First-principles data

At the harmonic transition-state theory on RPBE//rev-vdW-DF2 level, the reaction Al(CH3CH(CH2)CH3)3* → Al(CH3CH(CH2)CH3)2* + CH3CH(CH2)CH3* on Al-terminated θ-CuAl2(001) precovered with 1.6 acac per nm² (1.83 nm² cell, acac: acetylacetonate) (remark: only an estimate, as no saddle converged; may be too fast, as any rise to the separated fragments isn't counted) shows a log10 of the reactive sticking probability at 300 °C, assuming no blocking by the layer of -24.1. According to LDA, m-ZrO₂ (P21/c) with Si on 6.25% of cation sites, layered dopant ordering in contiguous cation planes normal to the polar-phase c axis (fully relaxed Zr₃₀Si₂O₆₄ supercell) (remark: not checked against measurements; the monoclinic phase is strongly distorted) has a theoretical bandgap (counting any defect levels) of 3.65 eV. According to PBE0-D3(BJ)//ωB97X-D3(BJ), the gas-phase dissociative ionization e⁻ + FeMe → Fe⁺ + CH3 + 2 e⁻ (remark: not checked against measurements; a ground state's spin is unsure) has a 0 K thermochemical limit for the reaction of 9.59 eV. At the HSE06 level, a vacancy of O next to a vacancy of Si in Si2N2O (Cmc21) (charge 0, spin 1, about C1 symmetry, nucleus: N with 2 Si at 1.65 to 1.66 Å, 3.04 Å from the atom with the most spin) (remark: the ground state is unsure) shows a site-projected net spin of p character (PAW sphere) of 0.141 electrons. At the r2SCAN molecular dynamics level, one impact of a neutral 15 eV He atom on bare (100) face of W (target at 0 K, bombarded at normal incidence, line of incidence 0.93 Å from W in the surface plane and 1.44 Å from W 1.5 Å beneath it, depth zero at the highest host atom, negative on the vacuum side) (remark: one trajectory, not a mean) shows a depth coordinate of the projectile at time 16.4 fs of -0.15 Å, a depth coordinate of the projectile at time 19.4 fs of 0.03 Å, a depth coordinate of the projectile at time 32.8 fs of 0.45 Å, a depth coordinate of the projectile at time 40.3 fs of -0.02 Å, a depth coordinate of the projectile at time 49.6 fs of -1.32 Å and a depth coordinate of the projectile at time 60.2 fs of -3.29 Å. At the PBE0-D3(BJ) on r2SCAN+rVV10 geometries level, one CO molecule in amorphous organosilica (SiCOH) with a quarter of its siloxane linkages replaced by Si-CH₂-Si (represented by Si₃₂C₁₆O₄₈H₃₂) (lowest-energy interstitial site of one cell, centre 2.8 Å from the nearest pristine host atom, shortest contact with the host O···H 2.82 Å) (remark: not checked against measurements; the glass is a bond-switching model) shows an insertion energy (from the gas phase, negative when bound) of -0.29 eV. According to rev-vdW-DF2//r2SCAN+rVV10, the etch step CHF3(g) → CHF2 (on 1 Mg and 1 O) + F (on 1 Mg) (CHF3 breaking its C-F bond) on unpassivated MgO(100) surface (periodic slab with a lateral area of 1.41 nm²) (remark: not checked against measurements) has an Ea (from the adsorbed state) of 2.32 eV, a saddle-point energy relative to the separated-reactant asymptote of 2.07 eV, an Ea,rev of 2.18 eV and an overall energy barrier (largest rise from any state to a later one) of 2.32 eV. At the optB88-vdW//rev-vdW-DF2 level, the reaction Ru(dmbd)(CO)3(g) + 2 CH3CH(CH3)OH(g) → Ru(s) + 2 CH3C(CH3)O(g) + 2 CH3CCH(g) + 3 HCHO(g) (dmbd: 2,3-dimethylbutadiene) (remark: this method missed its lab check, putting depositions too far uphill) shows an electronic contribution to the reaction energy of 6.84 eV, a free energy of reaction, ΔGr, at 200 °C and a partial pressure of 1 bar for each gas of 3.09 eV, a free energy of reaction, ΔGr, at 300 °C and a partial pressure of 1 bar for each gas of 2.42 eV and a free energy of reaction, ΔGr, at 400 °C and a partial pressure of 1 bar for each gas of 1.75 eV. At the r2SCAN+rVV10 level, a surface O atom (bonded to Si, and to Zn of the adsorbate; 0.3 Å below the adsorbate-free surface's top heavy atom) beside the adsorbed product of the step O-SiMe3* + ZnEt2 → O-ZnEt* + SiMe3Et (earlier: SiMe3(NMe2) binds at O-H and loses NMe2 as HNMe2) on (101) surface of α-cristobalite SiO₂ with a single-silanol density of 4.9 nm⁻² (surface concentration Γ = 0.61 nm⁻²) (remark: the product may have lower forms) shows an O–Si bond length of 1.58 Å and an interatomic distance of the O-Zn bond (substrate to adsorbate) of 1.80 Å. According to r2SCAN+rVV10, Cu_5 on clean monoclinic HfO₂(1̄11) (remark: this method missed its lab check; reactions weren't searched for, so a lower one may exist) has a relative energy of the surface-bond-cleaving geometry versus the lowest-lying intact geometry of -0.03 eV. According to r2SCAN, an O atom (bonded to 1 In and 3 Zn; 2.66 Å from the defect) at an O vacancy holding two H (charge 0; as two H on metals; the missing O was bonded to 2 In and 2 Zn; nearest metals Zn at 1.9 Å, In at 2.1 Å, In at 2.2 Å, Zn at 3.0 Å and Zn at 3.3 Å) in a-In-Zn-O (cation ratio In:Zn = 1:2) (remark: such values missed their lab check; a learned potential made the glass) has a nuclear quadrupole coupling constant C_Q of ¹⁷O of 1.45 MHz and an EFG tensor asymmetry of 0.77. According to ωB97M-V//ωB97X-D3(BJ), the gas-phase dissociation GeCl4(PMe3) → GeCl4 + PMe3 (remark: not checked against measurements) has a BDE(0 K) of 0.35 eV. According to r2SCAN-D4/SMD//B3LYP-D4, W-O bond breaking by HF₂⁻(aq) in WO₃ modeled as a WO₂(OH)-OWO₂OH cluster (3 additional explicit waters, etchant concentration 1 mol/L, via initial coordination of the entering group to the metal) (remark: this method missed its lab check; in ωB97M-V/SMD it lies below a neighboring minimum, so is no barrier from that side; includes the metal's uptake of water; the metal may hold too few waters; forms with a further bridge, which can be much lower, were left out) has a ΔG‡(TS1) vs. separated reactants (W–F formation, 25 °C) of -46.6 kJ/mol and a free energy of the third transition state (W-O bond breaking) with respect to the isolated reactants at 25 °C of -57.7 kJ/mol. At the transition-state theory on optB88-vdW//r2SCAN+rVV10 (no better than guessing on published processes) level, the initial uptake of bis(cyclopentadienyl)dimethylhafnium after the inhibitor butanal (100 Pa; a layer with a one-molecule gap in each cell wherever it stays) on clean W(110) vs. amorphous SiO₂ with 4.1 OH/nm² (p_precursor = 10 Pa) (remark: r2SCAN+rVV10 missed its lab check on sticking probabilities; first steps on ideal surfaces, not a film's selectivity; one patch of a glass that a learned potential made; the limits are for a further step that takes 1 s or no time; the slab has a lower form; this approach missed its lab check on selectivity; uptake on W(110) is rough) shows a lower limit of log_10[R_uptake(W(110))/R_uptake(SiO₂)] at 350 °C of -5.5 and a log10(uptake rate on W(110) / uptake rate on SiO₂) at 350 °C, upper limit of -2.7. According to ωB97M(2)//PBE0-D3(BJ), the gas-phase reaction Si(NMe2)2(OH)2 → Si(NMe2)(OH)2 + NMe2 (remark: not checked against measurements) has a bond dissociation enthalpy (BDE) at 298 K of 425.2 kJ/mol. At the rev-vdW-DF2 level, Hf(NH₂)I₄ adsorbed on the Hf/N termination of HfN(100) (remark: the program warned about an electronic state) shows a q_Bader(ads) of -1.08 e, a work function change upon adsorption at one adsorbate per 1.03 nm² of 1.89 eV and a harmonic ν_max of the adsorbate of 3401 cm-1. According to transition-state theory on ωB97M-V//r2SCAN+rVV10 with a CCSD(T) cluster correction, the reaction Si-H* + ZrCl4 → Si-ZrCl3* + HCl (ligand exchange on a hydrogen-ended surface) on Si(100)-(2×1), with one H on each dimer atom (1.18 nm² cell) (remark: not checked against measurements; the products lie above the transition state) has a lg(k/s⁻¹), adsorbed state → TS, at 300 °C of -1.9 and a lg(k/s⁻¹), adsorbed state → TS, at 400 °C of 0.4. According to r2SCAN-D4//ωB97X-D3(BJ), the gas-phase dissociation Ge(OH)(acac) → Ge(OH) + acac (acac: acetylacetonato) (remark: not checked against measurements) has a BDE(0 K) of 4.05 eV. According to LDA, Pca2_1 Hf₀.₅Zr₀.₅O₂:Y with 6.25% Y on the cation sublattice and 1.56% compensating plus 3.12% uncompensated V_O on the O sublattice (zero stress, single Hf₁₅Zr₁₅Y₂O₆₁ SQS, homogeneous polarization switching via the tetragonal phase) (remark: the same calculation in r2SCAN+rVV10 missed its lab check; real films switch at far lower fields) has a homogeneous-switching coercive field from the path's steepest slope, forward of 9.1 MV/cm and an intrinsic coercive field from the maximum slope of the switching path, backward of 7.1 MV/cm. According to optB88-vdW//rev-vdW-DF2, the reaction Al(C2H5)2Cl* → Al(C2H5)Cl* + C2H5* on Al/Ir-terminated IrAl(110) (remark: this method puts whole depositions too far uphill) has a reaction energy for separately adsorbed reactants and products of -0.30 eV. According to HSE06, interstitial oxygen in a monoclinic ZrO₂(010) stack between TiN(001) electrodes, enriched by 5.5 O per nm² (monoclinic ZrO₂ side of interface 1, 10.4 Å from the outer electrode plane, sheet density 9.2×10¹³ cm⁻²) (remark: one site in one model; the defect moves or rebonds away from this site; a lone defect's would differ; only one void was searched; not checked against measurements) has an E^f at EF of the metal electrode, vs. O₂ molecules of -0.35 eV. According to HSE06 + Boltzmann transport with a constant mean free path, ScIr₃Si₇ (R3̄c, rhombohedral) (geometry optimized at the r²SCAN level) (remark: not checked against measurements; its Fermi surface is small, so slight doping could change this greatly) has a Δρ⊥/ρ0 (orbital, averaged over three axes, Bλ = 100 T·nm) of 5.6 %, a Δρ⊥/ρ0 (orbital, averaged over three axes, Bλ = 1000 T·nm) of 360 %, an orbital LMR at B × MFP = 100 T nm (mean of three axes) of 0.64 % and an orbital LMR at B × MFP = 1000 T nm (mean of three axes) of 10 %. At the B2GP-PLYP-D3(BJ)//ωB97X-D3(BJ) level, the gas-phase dissociative electron attachment e⁻ + C3F6 → CF3CFCF + F⁻ (parent molecule: hexafluoropropene) (remark: not checked against measurements) shows a 0 K thermochemical limit for the reaction of 2.00 eV. At the optB86b-vdW level, a 4-layer stack of InSe in AbbA CaaC AccA CbbC stacking (sites lettered from the bottom, anions in capitals) (remark: not checked against measurements) shows a site-averaged electrostatic potential difference φ_2 − φ_1 (layers indexed bottom to top) of 27.8 mV, a site-averaged electrostatic potential difference φ_3 − φ_2 (layers indexed bottom to top) of 0.0 mV and a site-averaged electrostatic potential difference φ_4 − φ_3 (layers indexed bottom to top) of -27.7 mV.